## Si₀.₅Ge₀.₅(100) passivated with OH on the Si end and H on the Ge end of every dimer, switching sides from one dimer to the next in the row, F atom (in F6Mo; bonded to Mo, and to Si of the surface) of reacted MoF6 (split into F5Mo (on Ge) and F (on Si)), surface coverage 0.82 nm⁻²
HSE06 ΔSCF on r²SCAN+rVV10 geometries results
remark: not checked against measurements; one random arrangement of the alloy; other products may be lower
core-level F 1s binding-energy shift (relative to F bonded to Mo in gaseous MoF6): -2.62 eV

## Si on Ga's site with added H near the interface of Al2O3 on GaN(0001), 3.5 Å deep in GaN, interface 1, Ga-face (0001) GaN/Al₂O₃
HSE06 results
remark: one site in one model; the passivant doesn't stay bonded at the defect; its depth differs with its charge
net spin moment (charge state +2): 0.00 μB